[DFT-r2SCAN] orthorhombic Ni2GaGe3 (nickel gallium germanide) (C2221): calculated density = 7.73 g/cm^3, ΔE vs. competing phases = 52 meV atom⁻¹, cohesive energy (E_coh) = 4.15 eV atom⁻¹, total DOS at the Fermi energy = 0.23 per eV per atom
[r²SCAN+rVV10] epsilon-In2S3: calculated density = 4.91 g/cm^3, ΔE vs. competing phases = 9 meV atom⁻¹, cohesive energy (E_coh) = 3.65 eV atom⁻¹ [experiment: In2S3 (I41/amd): cohesive energy = 3.45 eV per atom (heats of formation); In2S3 (β, I41/amd): density = 4.61 g/cm³]
[DFT-r2SCAN] MoNi9Zn2 (P4/mmm): calculated density = 9.35 g/cm^3, ΔE vs. competing phases = 5 meV atom⁻¹, cohesive energy (E_coh) = 4.31 eV atom⁻¹, total DOS at the Fermi energy = 0.50 per eV per atom
[DFT-r2SCAN] hexagonal Fe6Ge2B (P-62m): calculated density = 7.97 g/cm^3, ΔE vs. competing phases = 22 meV atom⁻¹, cohesive energy (E_coh) = 4.76 eV atom⁻¹, total DOS at the Fermi energy = 0.50 per eV per atom
[r²SCAN+rVV10] Hg5Se4S (P3m1): calculated density = 7.92 g/cm^3, ΔE vs. competing phases = 36 meV atom⁻¹, cohesive energy (E_coh) = 1.97 eV atom⁻¹, total DOS at the Fermi energy = 0.01 per eV per atom
[DFT-r2SCAN] Fe6AlGe (P4/mmm): calculated density = 7.87 g/cm^3, cohesive energy (E_coh) = 4.46 eV atom⁻¹
[r²SCAN+rVV10] trigonal BiInTe (bismuth indium telluride) (P-3m1): calculated density = 6.83 g/cm^3, cohesive energy (E_coh) = 2.81 eV atom⁻¹, total DOS at the Fermi energy = 0.036 per eV per atom
[r²SCAN+rVV10] Hg4Te3Se (P-43m): calculated density = 7.89 g/cm^3, ΔE vs. competing phases = 15 meV atom⁻¹, cohesive energy (E_coh) = 1.82 eV atom⁻¹, total DOS at the Fermi energy = 0.01 per eV per atom
[optB86b-vdW] tetragonal LiCuAl2Te4 (lithium copper aluminum telluride) (I-42m): calculated density = 4.64 g/cm^3, ΔE vs. competing phases = 20 meV atom⁻¹
[r²SCAN+rVV10] pyrochlore Bi2Ir2O7: calculated density = 11.11 g/cm^3, ΔE vs. competing phases = -12 meV atom⁻¹, cohesive energy (E_coh) = 4.82 eV atom⁻¹, total DOS at the Fermi energy = 0.36 per eV per atom
[r²SCAN+rVV10] orthorhombic YSc2O4 (yttrium scandium oxide) (Cmmm): calculated density = 4.45 g/cm^3, ΔE vs. competing phases = 344 meV atom⁻¹, cohesive energy (E_coh) = 6.84 eV atom⁻¹, total DOS at the Fermi energy = 0.23 per eV per atom
[DFT-r2SCAN] hexagonal HfReSi (hafnium rhenium silicide) (P-62m): calculated density = 13.91 g/cm^3, ΔE vs. competing phases = -226 meV atom⁻¹, cohesive energy (E_coh) = 7.01 eV atom⁻¹, total DOS at the Fermi energy = 0.22 per eV per atom
[r²SCAN+rVV10] CaCd3O4 (I4/mmm): calculated density = 7.03 g/cm^3, ΔE vs. competing phases = 0 meV atom⁻¹, cohesive energy (E_coh) = 4.00 eV atom⁻¹
[DFT-r2SCAN] TaW (Cmmm): calculated density = 18.05 g/cm^3, ΔE vs. competing phases = 46 meV atom⁻¹, cohesive energy (E_coh) = 8.02 eV atom⁻¹, total DOS at the Fermi energy = 0.76 per eV per atom
[DFT-r2SCAN] Ti2Ge3 (Cmce): calculated density = 6.21 g/cm^3, ΔE vs. competing phases = 124 meV atom⁻¹, cohesive energy (E_coh) = 4.61 eV atom⁻¹, total DOS at the Fermi energy = 0.43 per eV per atom
[DFT-r2SCAN] monoclinic TiNb5C4 (titanium niobium carbide) (C2/m): calculated density = 7.14 g/cm^3, ΔE vs. competing phases = 44 meV atom⁻¹, cohesive energy (E_coh) = 7.39 eV atom⁻¹, total DOS at the Fermi energy = 0.43 per eV per atom
[DFT-r2SCAN] alpha-SnTe: calculated density = 6.22 g/cm^3, ΔE vs. competing phases = -37 meV atom⁻¹, cohesive energy (E_coh) = 3.03 eV atom⁻¹ [experiment: SnTe (Fm-3m): cohesive energy = 568 kJ/mol (heats of formation); SnTe (cubic, Fm-3m): density = 6.5 g/cm³ (298 K)]
[r²SCAN+rVV10] monoclinic Mg2CdSe3 (magnesium cadmium selenide) (C2/c): calculated density = 5.20 g/cm^3, ΔE vs. competing phases = 35 meV atom⁻¹, cohesive energy (E_coh) = 3.37 eV atom⁻¹
[DFT-r2SCAN] hexagonal CaGe3O4 (P-62c): calculated density = 4.57 g/cm^3, ΔE vs. competing phases = 151 meV atom⁻¹, cohesive energy (E_coh) = 4.92 eV atom⁻¹
[DFT-r2SCAN] tetragonal FeGe2 (iron germanide) (I4/mcm): calculated density = 7.77 g/cm^3, ΔE vs. competing phases = 127 meV atom⁻¹, cohesive energy (E_coh) = 4.04 eV atom⁻¹, total DOS at the Fermi energy = 0.15 per eV per atom [experiment: density = 7.7 g/cm³ (tetragonal)]
[DFT-r2SCAN] orthorhombic Hf2CuSi4 (hafnium copper silicide) (Cmcm): calculated density = 8.15 g/cm^3, ΔE vs. competing phases = 3 meV atom⁻¹, cohesive energy (E_coh) = 5.56 eV atom⁻¹, total DOS at the Fermi energy = 0.25 per eV per atom
[r²SCAN+U+rVV10] triclinic Pb5Ti5O14 (lead titanium oxide) (P1): calculated density = 7.92 g/cm^3, ΔE vs. competing phases = 107 meV atom⁻¹
[r²SCAN+rVV10] orthorhombic Cs2Mn3S4 (cesium manganese sulfide) (Ibam): calculated density = 4.00 g/cm^3, ΔE vs. competing phases = -93 meV atom⁻¹, cohesive energy (E_coh) = 4.04 eV atom⁻¹ [experiment: density = 3.86 g/cm³ (orthorhombic, single crystal, X-ray)]
[DFT-r2SCAN] orthorhombic Y5P4Se (Immm): calculated density = 4.66 g/cm^3, ΔE vs. competing phases = 4 meV atom⁻¹, cohesive energy (E_coh) = 5.65 eV atom⁻¹, total DOS at the Fermi energy = 0.18 per eV per atom
[DFT-r2SCAN] tetragonal La2Ni4AgGe3 (lanthanum nickel silver germanide) (P-4m2): calculated density = 7.99 g/cm^3, ΔE vs. competing phases = 36 meV atom⁻¹, cohesive energy (E_coh) = 4.64 eV atom⁻¹, total DOS at the Fermi energy = 0.69 per eV per atom
[DFT-r2SCAN] CuNbO3 (R-3): calculated density = 5.97 g/cm^3, cohesive energy (E_coh) = 5.84 eV atom⁻¹
[DFT-r2SCAN] Sc7TaB16 (P6/mmm): calculated density = 4.70 g/cm^3, ΔE vs. competing phases = -2 meV atom⁻¹, cohesive energy (E_coh) = 6.54 eV atom⁻¹, total DOS at the Fermi energy = 0.23 per eV per atom
[DFT-r2SCAN] triclinic Au9Ge2O8(NO3) (P1): calculated density = 9.91 g/cm^3, ΔE vs. competing phases = 217 meV atom⁻¹, cohesive energy (E_coh) = 3.58 eV atom⁻¹
[r²SCAN+rVV10] trigonal In2CrTe4 (indium chromium telluride) (P-3m1): calculated density = 5.71 g/cm^3, ΔE vs. competing phases = 38 meV atom⁻¹, cohesive energy (E_coh) = 3.12 eV atom⁻¹, total DOS at the Fermi energy = 0.30 per eV per atom
[r²SCAN+rVV10] monoclinic intermetallic In3Sn (C2/m): calculated density = 7.39 g/cm^3, cohesive energy (E_coh) = 2.81 eV atom⁻¹, total DOS at the Fermi energy = 0.45 per eV per atom
[DFT-PBEsol] Y2AuGe (Amm2): calculated density = 8.08 g/cm^3, ΔE vs. competing phases = 6 meV atom⁻¹, total DOS at the Fermi energy = 0.41 per eV per atom
[DFT-r2SCAN] hexagonal SrBe3O4 (strontium beryllium oxide) (P-62c): calculated density = 3.65 g/cm^3, ΔE vs. competing phases = -10 meV atom⁻¹, cohesive energy (E_coh) = 6.06 eV atom⁻¹